Calculated properties

| compound | space group | system | functional | remark | result |
|---|---|---|---|---|---|
| Ti3Sb | Pm-3n | - | GGA-PBEsol | - | formation energy from the elements -0.4 eV/atom |
| cubic Li2O | Fm-3m, no. 225 | - | r²SCAN+rVV10 | - | net magnetization 0.0 μB/atom |
| CaMn2P2 | P-3m1 | - | r²SCAN | - | atomic volume 19 Å³/atom |
| tetragonal Ag2Au3Zn3(110) surface | P4mm, no. 99 | - | GGA-PBEsol | - | surface energy σ 1.0 J/m^2 |
| corundum-type In2S3 | - | - | r²SCAN+rVV10 | - | electron DOS mass 0.11 m0; hole DOS mass 3.34 m0; smallest vertical gap to the next band up among states near the conduction band edge 1.54 eV; m*e along the lightest axis 0.11 m0; heaviest principal electron mass 0.11 m0; absolute CBM offset between spin channels 0.00 eV |
| tetragonal KMgSb | P4/nmm, no. 129 | - | Boltzmann equation in r²SCAN | - | proportion of κL due to wave-like phonon tunnelling at 300 K (Boltzmann equation, r2SCAN) 2.16 %; anisotropy factor κ_lat(max)/κ_lat(min) at T = 300 K from the BTE with the r2SCAN meta-GGA 3.15; κ_lat along the lowest-conductivity axis (T = 300 K, BTE, r²SCAN) 1.54 W m-1 K-1; mean phonon Γ/ω (r2SCAN, 300 K) 1.4 %; average lattice thermal conductivity at 300 K from the Boltzmann transport equation with r2SCAN 3.75 W m-1 K-1 |
| monoclinic HfZrS6 | Pm, no. 6 | - | r²SCAN+rVV10, averaged at 300 K | - | mean hole effective mass mh* 0.93 m0 |
| orthorhombic Na2SnS2(001) surface | Pnma, no. 62 | - | r²SCAN+rVV10 | - | E_vac − E_VBM 4.0 eV |
| tetragonal ZnBeTe2 | I-42d, no. 122 | temperature: 300 | Boltzmann equation in the hybrid HSE06 | - | average κL at 300 K (HSE06, BTE) 16.17 W m-1 K-1; lattice contribution to the thermal conductivity at 300 K, minimized over direction (Boltzmann equation, HSE06 hybrid functional) 15.46 W m-1 K-1; max/min LTC anisotropy at 300 K (DFT-HSE06 + BTE) 1.07; mean relative phonon linewidth at 300 K (BTE, HSE06) 0.49 %; off-diagonal fraction κOD/κL at 300 K from phonon Boltzmann transport at the HSE06 level 0.85 % |
| Ce4ZrO10 | R-3m | - | r²SCAN+rVV10 | - | formation energy from the elements -3.8 eV/atom |
| tetragonal LaOsSi3 | I4mm, no. 107 | - | r²SCAN | - | density 7.48 g/cc; energy above the lowest-energy combination of other phases 3 meV per atom; cohesive energy 5.88 eV/atom; Fermi-level density of states 0.37 per eV per atom |
| MgNi4O8 | R-3m | temperature: 300 | r²SCAN+U | - | Γ_4ph/Γ_total of heat-carrying phonons at 300 K (r2SCAN+U, BTE) 2.8 %; r2SCAN+U BTE phonon MFP at 50% thermal conductivity accumulation at 300 K 97.6 nm |
| monoclinic Ca5P8(11-2) surface | C2/m, no. 12 | - | r²SCAN | - | surface energy σ 0.8 J/m^2 |
| tetragonal LaNiAl6 | P4/mmm, no. 123 | - | r²SCAN | - | calculated energy gap 0.0 eV |
| tetragonal Ba2CuSi2O7 | P-421m, no. 113 | - | r²SCAN+U | - | net magnetization 0.0 μB/atom |
| hexagonal Th7Rh3 | P63mc, no. 186 | - | r²SCAN | - | shear modulus of elasticity 26 GPa; Young's modulus 71 GPa |
| orthorhombic TbMn4Si2(061) surface | Cmmm, no. 65 | - | r²SCAN | - | WF 3.8 eV |
| hexagonal LaY3Se4 | P63/mmc, no. 194 | - | r²SCAN+rVV10 | - | atomic volume 25 Å³/atom |
| trigonal TlSn2Te3 | P-3m1, no. 164 | - | r²SCAN+rVV10 | - | a-axis plasma frequency 3.20 eV; ωp,b 3.20 eV; ωp,c 3.59 eV; ωp (maximum over directions) 3.59 eV |
| TiNb2O6 | Pmn21 | - | HSEsol | - | net magnetization 0.0 μB/atom |
| tetragonal Sr4Al6MoO16 | I-4m2, no. 119 | - | r²SCAN | - | atomic volume 16 Å³/atom |
| tetragonal PtVO4 | I41md, no. 109 | temperature: 300, mass of: Pt, mass: 51.0 | Boltzmann equation in r²SCAN+U, with Pt's mass set to 51 | - | average frequency-normalised phonon broadening at 300 K from Boltzmann transport in r2SCAN+U with a modified mass for one element 1.00 %; κC/(κP + κC) at T = 300 K (phonon BTE, r2SCAN+U, mass substitution on one element) 2.00 %; proportion of heat-carrying phonon scattering caused by 4-phonon interactions at 300 K (Peierls-Boltzmann equation, r2SCAN with a Hubbard U correction, one element assigned a different mass) 4.0 %; mean free path Λ50 at which the normalised cumulative κ_lat reaches 0.5 (r²SCAN+U BTE, one element's mass modified, T = 300 K) 80.9 nm |
| tetragonal Nb4CrSi3(210) surface | I4/mcm, no. 140 | non-spin-polarized | GGA-PBEsol | - | surface energy σ 2.7 J/m^2 |
| orthorhombic Zr6MnZn5(100) surface | Immm, no. 71 | non-spin-polarized | r²SCAN | - | WF 4.0 eV |
| orthorhombic Mg2Pd6P(011) surface | Immm, no. 71 | - | r²SCAN | - | WF 4.9 eV |
| wurtzite MgSe | - | - | r²SCAN+rVV10 | - | κph,a (300 K, r2SCAN BTE) 21.93 W m-1 K-1; lattice thermal cond. κ_latt ∥ b (T = 300 K, r2SCAN, Boltzmann eq.) 21.93 W m-1 K-1; lattice thermal conductivity κL in the c direction at 300 K from the phonon BTE with the r2SCAN functional 25.89 W m-1 K-1; phonon mean free path at 50% cumulative lattice thermal conductivity at 300 K (BTE, r2SCAN) 80.7 nm; isotopically pure average lattice thermal conductivity at 300 K (r2SCAN, BTE) 25.44 W m-1 K-1; four-phonon (4ph) share of scattering among the phonons responsible for heat transport at 300 K from the Peierls–Boltzmann equation in r2SCAN 19.5 % |
| cubic BaLa2O4 | Fd-3m, no. 227 | - | AMSET without the carriers' screening of phonons (r²SCAN's bands fitted to HSE06's, with spin-orbit coupling) | - | electron mobility at 900 K (AMSET) 5 cm²/(V s); AMSET-calculated power factor (PF) at 900 K, maximised over electron concentration 4.4 μW/(cm K²); AMSET thermopower at n = 10¹⁹ cm⁻³ and T = 900 K -356 uV/K; peak n-type ZT at 900 K with an assumed lattice thermal conductivity 0.21; electron mobility μe at 900 K along the second-highest-mobility axis (AMSET) 5 cm²/(V s); polar optical phonon scattering rate of electrons in the pure crystal at 900 K 648.2 per ps |
| rhombohedral Ca3SnTe4 | R-3m, no. 166 | - | Meep, on r²SCAN with the gap of HSE06 | - | 248 nm extinction ratio as a wire-grid polarizer 25.9 dB; WGP transmission T (λ = 248 nm) 49 % |
| triclinic In5GeSb3Te | P1, no. 1 | - | r²SCAN+rVV10 | - | shear modulus of elasticity 22 GPa; Young's modulus 56 GPa |
| hexagonal Sc2SbP(20-21) surface | P63/mmc, no. 194 | - | r²SCAN | - | surface energy σ 1.1 J/m^2 |
| monoclinic ZnAuGaS3 | Cm, no. 8 | - | G0W0 from r²SCAN (with r²SCAN's spin-orbit coupling added) | - | smallest direct bandgap in single-shot GW (G₀W₀) with spin–orbit effects 1.48 eV; calculated offset of the smallest direct gap above the band gap in G0W0 with SOC 0.01 eV |
| rhombohedral BaSn(BO3)2 | R-3, no. 148 | - | r²SCANh | without LO-TO splitting | top zone-centre optical mode 1257 cm⁻¹ |